Task: estimate the HSE06 result for the yttrium-silicon pair (YZr–SiZr) in baddeleyite (ZrO$_{2}$) (remark: the host may rearrange around Si_Zr–Y_Zr(+1); shallow levels aren't counted).
Answer: max. stable charge state 1 e